Computed values

| Formula | Symmetry | Functional | Remark | Formation energy [eV per atom] |
|---|---|---|---|---|
| SnZr₂ | I4/mmm | rSCAN | doubtful: it includes the strain energy of another functional's geometry | -0.5 |